DFT results

We ran r2SCAN+rVV10 on the band of the scissor of OH2 bonded to La (one mode per cell) at the reacting site after the step La-O-H* + Hf(NMe2)4 → La-O-Hf(NMe2)3* + HNMe2 (earlier: LaCp3 binds at O-H and loses Cp as CpH, then H2O replaces the grafted group's Cp with OH, releasing CpH (twice)) on hydroxylated α-cristobalite SiO$_2$(101) (single silanols, 4.9 OH/nm²) (1.6 nm² cell) (remark: not checked against measurements; other bonds also changed, which the equation doesn't show; the product may have lower forms) and found that its surface-normal component of the infrared intensity per cell is 6.7 km/mol.